Computed values

compound; space group; method; remark; result
Y2Zn4AlGa3; C222, #21; DFT (r2SCAN); -; average distance between Al and its 4 nearest neighbours 2.545 angstrom
K3YI6; R-3; PET-OMat-S (machine-learned potential); -; compression modulus 9 GPa
Cu2Ni2AgAuIn4; Cm, #8; hybrid DFT (HSE06); -; DOS within ~0.4 eV of EF 0.340 states/eV per atom
ScCa2BiO6; R3, #146; DFT-PBEsol; -; "hole conductivity effective mass (directional harmonic mean) 3.069 m₀; polycrystalline shear modulus in the Voigt-Reuss-Hill approximation 66.03 GPa; VRH Young's modulus 169.9 GPa; c11 247.5 GPa; c12 112.8 GPa"
Pb6CdSTe6; R3m, #160; DFT (r2SCAN); -; softest optical mode frequency at q = 0 (negative if unstable) 12.85 cm^-1
Na3VS2Se2; Cmm2, #35; hybrid DFT (HSE06); -; electron effective mass m* 2.81 m₀
LuWN3; P2_1/m, #11; DFT-PBEsol; -; calculated minimum direct band gap 1.134 eV
ScRuNiZn; Pmmm, #47; PET-OMat-S (machine-learned potential); -; compression modulus 139 GPa
AgCuAl2S4; I-42m, #121; SOGGA11; doubtful: it includes the strain energy of another functional's geometry; E_f -0.7 eV atom⁻¹
BaPdInSn; R3m, #160; TM; doubtful: it includes the strain energy of another functional's geometry; E_f -0.6 eV atom⁻¹
Ti2NbGe3; P-6m2, #187; MACE-MPA-0 (machine-learned potential); -; E_f -0.4 eV atom⁻¹
ScPt2Sn; P6_3/mmc, #194; hybrid DFT (HSE06); -; calculated band gap 0.0 eV